[GGA-PBEsol] cubic MoRu₂Zn (Fm3̄m): mean atomic volume = 13.8 Å3/atom